DFT results

Neutral Ge_i in ordered Ge0.75Si0.25 [R3m, rhombohedral] (28-atom host supercell, Ge-rich regime) was studied in r2SCAN+rVV10, where its formation energy E_f equals 4.27 eV.
Within PBEsol, neutral v_Zr in ordered Zr0.4Ti0.6N [R-3m, rhombohedral] (relative to the pure elements, supercell of 40 atoms) is found to have a formation energy E_f of 3.26 eV.